Computed values

- W (tungsten) in Im-3m, #229, tensile axis ∥ [221], all other σij = 0: r2SCAN interatomic distance for the most elongated W–W neighbor pair under 12.5% tensile strain 3.077 Å, interatomic distance for the most elongated W–W neighbor pair under 15% tensile strain 3.144 Å, interatomic distance for the most elongated W–W neighbor pair under 17.5% tensile strain 3.212 Å, interatomic distance for the most elongated W–W neighbor pair under 20% tensile strain 3.278 Å, interatomic distance for the most elongated W–W neighbor pair under 22.5% tensile strain 3.346 Å, interatomic distance for the most elongated W–W neighbor pair under 25% tensile strain 3.414 Å